{"compound": "Na2HfSi2O7", "space_group": "P-1, No. 2", "method": "r²SCAN with spin–orbit coupling", "valence spin splitting [meV]": 0.00, "valence spin splitting coefficient α [eV Å]": 0.00, "conduction spin splitting [meV]": 0.00, "conduction spin splitting coefficient α [eV Å]": 0.00}